DFT (PBE) predicts that MnFe₂P₂ (I4/mmm) has a largest local moment of 3.81 μB, a J_s of 0.69 T, an absolute spin polarisation at the Fermi level of 21 % and a lowest energy among non-FM spin configurations, referenced to FM of 61 meV per magnetic atom.